Ag5PdSn2 in I4/mmm by LDA → formation energy from the elements -0.10 eV atom⁻¹
cubic VCr$_2$ in Fd$\bar{3}$m, no. 227 by SG4 → min. optical phonon freq. at Γ (imag. as negative) 210.2 1/cm